{"compound": "La2CuO4", "space_group": "I4/mmm, No. 139", "system": "temperature: 300", "method": "Boltzmann equation in PET-MAD, on a structure that the potential relaxed and DFT didn't", "off-diagonal share of the lattice thermal conductivity at 300 K in an MLIP-based BTE calculation [%]": 7.74, "τ_4ph⁻¹/τ_tot⁻¹ for heat-carrying phonons at T = 300 K (machine-learned potential, Boltzmann equation) [%]": 8.1, "Λ_50 at 300 K (phonon BTE, MLIP) [nm]": 6.4, "aa component of the lattice thermal conductivity tensor at 300 K (phonon Boltzmann equation, ML interatomic potential) [W/m·K]": 5.61, "MLIP-based phonon thermal conductivity in the b direction at 300 K from Boltzmann transport theory [W/m·K]": 5.61, "c-axis phonon thermal conductivity κ_ph at T = 300 K (Boltzmann transport equation, MLFF) [W/m·K]": 2.53}
{"compound": "beta-LiGaO2", "method": "a calculation of effective masses (r2SCAN on HSE06's structure, without spin-orbit coupling)", "electron density-of-states effective mass [m0]": 0.42, "valence-band DOS effective mass [m0]": 2.46, "⟨m_h*⟩ [m0]": 1.96, "closest approach in energy of the next band to the lowest conduction band in the vicinity of the CBM [eV]": 3.14, "electron effective mass in the lightest direction [m0]": 0.41, "largest principal value of the conduction-band effective mass tensor [m0]": 0.45}
{"compound": "BiSbO3", "space_group": "Pnma, No. 62", "method": "r2SCAN+D4", "calculated direct gap E_g^dir [eV]": 2.89}
{"compound": "Al2GeSe", "space_group": "I-42d, No. 122", "method": "HSE", "calculated direct gap E_g^dir [eV]": 1.99, "bandgap calculated with spin–orbit coupling (SOC) [eV]": 1.78}
{"compound": "TaVC", "space_group": "P3m1, No. 156", "method": "r²SCAN", "formation energy [eV per atom]": -0.6}
{"compound": "LaYO2(O2)", "space_group": "Cm, No. 8", "method": "r²SCAN", "crystallographic density D_x [g/cm^3]": 5.71, "signed distance to the hull of all other phases (positive above) [meV atom⁻¹]": 28, "cohesive energy per atom [eV per atom]": 6.39}
{"compound": "CuAl3SiAs4Te", "space_group": "P1, No. 1", "method": "HSE", "calculated direct gap E_g^dir [eV]": 2.09}
{"compound": "Mg2VO3", "space_group": "Immm, No. 71", "method": "r2SCAN+U", "crystallographic density D_x [g/cm^3]": 4.27, "signed distance to the hull of all other phases (positive above) [meV atom⁻¹]": 5}
{"compound": "BaAgCuSiTe4", "space_group": "P31, No. 144", "system": "temperature: 400", "method": "HSE", "κ_L along the highest-κ_L direction (BTE, HSE06, 400 K) [W/m·K]": 0.47, "orientation-averaged phonon thermal conductivity at 400 K excluding phonon-isotope scattering (BTE with the HSE06 hybrid functional) [W/m·K]": 0.46, "τ_4ph⁻¹/τ_tot⁻¹ for heat-carrying phonons at T = 400 K (HSE06, Boltzmann equation) [%]": 14.9, "phonon MFP at 50% of cumulative κ_L at 400 K from the HSE06 Boltzmann transport equation [nm]": 24.7, "a-axis lattice thermal conductivity at 400 K (BTE, HSE06) [W/m·K]": 0.47, "κ_ph,b (400 K, HSE06 BTE) [W/m·K]": 0.47}
{"compound": "Ra2LuPaO6", "space_group": "Fm-3m, No. 225", "method": "PBE0", "remark": "without LO-TO splitting", "highest optical phonon frequency at Γ [cm⁻¹]": 774}
{"compound": "Ag2HgP8", "space_group": "P21/c, No. 14", "system": "temperature: 300, bands: hse06, carriers: holes, doping: 19", "method": "strained cells' stresses (r2SCAN)", "longitudinal elastic constant supplied to AMSET [GPa]": 93}
{"compound": "BiRh3S6", "space_group": "P-31c", "method": "the RPA on the rivals' mixture (on r2SCAN's orbitals)", "E_RPA(compound) − E_RPA(competing phases) [meV atom⁻¹]": 77}
{"compound": "ThH2S", "space_group": "Pmmn, No. 59", "method": "r²SCAN", "modulus of elasticity in shear [GPa]": 47, "E-modulus [GPa]": 117}
{"compound": "Ir2WO6", "space_group": "P42/mnm, No. 136", "method": "r2SCAN+U", "B_0 [GPa]": 280}
{"compound": "Sc2Si3", "space_group": "Fdd2, No. 43", "method": "r²SCAN", "volume [Å3/atom]": 16}
{"compound": "AgCuB2Se4", "space_group": "P2221, No. 17", "method": "r2SCAN's bands fitted to HSE06's (with spin-orbit coupling)", "HSE06+SOC band gap of the bands used [eV]": 2.40}
{"compound": "RbTeO3", "space_group": "I4mm", "method": "HSE", "calculated E_gap [eV]": 1.1}
{"compound": "ThSi2", "space_group": "P6/mmm", "system": "(11-20) surface", "method": "r²SCAN", "surface formation energy [J m-2]": 1.0}
{"compound": "YReC2", "space_group": "P63/mmc, No. 194", "method": "r²SCAN", "majority-minus-minority spin polarisation of the current [%]": 0.00, "smallest principal plasma frequency [eV]": 0.30, "intraband plasma frequency maximised over crystal directions [eV]": 3.22, "resistivity scaling figure of merit ρ_0 × λ [10⁻¹⁶ Ω m²]": 45.8, "ρλ figure of merit along the optimum axis [10⁻¹⁶ Ω m²]": 30.7, "rms group velocity of electrons at the Fermi energy [10⁵ m/s]": 6.31}
{"compound": "V2Te3I4", "space_group": "P-3m1", "method": "r2SCAN+D4", "formation energy [eV per atom]": -0.5}
{"compound": "ordered Mg0.375Cd0.625S", "space_group": "P3m1, No. 156", "system": "temperature: 300", "method": "Boltzmann equation in PET-MAD, on a structure that the potential relaxed and DFT didn't", "mean lattice thermal conductivity κ_L at 300 K (BTE, machine learning potential) [W/m·K]": 7.64, "MLIP-BTE lattice thermal conductivity κ_L in the best-conducting direction at 300 K [W/m·K]": 9.87, "lattice contribution to the thermal conductivity at 300 K, minimized over direction (Boltzmann equation, ML interatomic potential) [W/m·K]": 3.16, "MLIP-based Boltzmann-transport lattice thermal conductivity anisotropy (highest/lowest direction) at 300 K": 3.12, "average lattice thermal conductivity without isotope scattering at 300 K from the Boltzmann transport equation with a machine-learned interatomic potential [W/m·K]": 7.97, "mean ratio of phonon linewidth to phonon frequency at 300 K from the Boltzmann equation with MLIP force constants [%]": 1.08}
{"compound": "Pb3La2Sn3S12 (102)", "space_group": "Pmc21, No. 26", "method": "r2SCAN+rVV10", "remark": "perhaps lowered by a distortion", "surface formation energy [J m-2]": 0.6}
{"compound": "CoBe", "space_group": "Pm-3m, No. 221", "system": "no spin", "method": "r²SCAN", "formation energy [eV per atom]": -0.2}
{"compound": "Tl2Ta3NbO11", "space_group": "C2221, No. 20", "method": "HSE", "calculated E_gap [eV]": 2.6}